Simulation summary

DFT-HSE06 run on 8H-zinc monosulfide, +1.6% biaxial strain in the (11-20) plane, other dimensions held finished: calculated band gap = 3.2 eV [observed: unstrained ZnS (8H, P63mc): band gap 3.83 eV]
HSEsol run on B4Ba2CoIr2Rh (#21) finished: calculated band gap = 0.0 eV
HSE06+D3(BJ) run on CuBrCl (P21/m), on the lattice of AgBrCl (remark: doubtful) finished: calculated band gap = 1.7 eV
DFT-HSE06 run on BeMgCd2Te4 (P-42m), +0.8% biaxial strain in the (001) plane finished: calculated band gap = 2.3 eV
LC-ωPBE run on half-Heusler GePtTi finished: calculated band gap = 5.9 eV
DFT-HSE06 run on Lu2SiS (R-3m) finished: calculated band gap = 0.0 eV
DFT-HSE06 run on Pb2GeSn (P3m1), -1.6% biaxial strain in the (0001) plane finished: calculated band gap = 0.0 eV
HISS run on AgAuCdS4Si (#82) finished: calculated band gap = 2.2 eV
optB88-vdW run on Lu2Al2GaN5 (R-3m) finished: calculated band gap = 1.2 eV
WC run on Pb8SSe3Te4 (#166) finished: calculated band gap = 0.5 eV
DFT-HSE06 run on In2NSc2 (#166) finished: calculated band gap = 0.0 eV
HISS run on silicon(IV) oxide (SiO2) (#122), +3% uniaxial strain along [110] finished: calculated band gap = 8.4 eV [observed: unstrained SiO2 (phase not stated): band gap 9.0 eV (300 K)]
DFT-HSE06 run on MgAl2TiO6 (R3) finished: calculated band gap = 5.3 eV
DFT-HSE06 run on Cu2IrPt (#225) finished: calculated band gap = 0.0 eV
HSE12s run on AlNSr (#129) finished: calculated band gap = 0.0 eV
DFT (LDA) run on sodium metaniobate (NaNbO3) (#99) finished: calculated band gap = 1.7 eV [observed: NaNbO3 (Pbcm): band gap 3.4 eV (approximate typical value)]
DFT-r2SCAN run on PdPt3Si2Y2 (#156) finished: calculated band gap = 0.0 eV
HISS+SOC run on Se3Sn5Te2 (#12), on the lattice of Pb5Se3Te2 finished: calculated band gap = 0.2 eV
RS-DDH+SOC run on LuTaO4 (I41/a) finished: calculated band gap = 6.6 eV
DFT-r2SCAN run on BGa4N6Y (#156) finished: calculated band gap = 1.9 eV
rev-vdW-DF2 run on Hg2In3Na3Te8 (#81) finished: calculated band gap = 0.5 eV
DFT-HSE06 run on IrNi5 (Cmmm), -0.75% biaxial strain in the (010) plane (remark: doubtful: the cell isn't fully relaxed) finished: calculated band gap = 0.0 eV
DFT-PBEsol run on AgAuIn (#166) finished: calculated band gap = 0.0 eV
DFT-HSE06 run on In4P3Sb (#160) finished: calculated band gap = 0.0 eV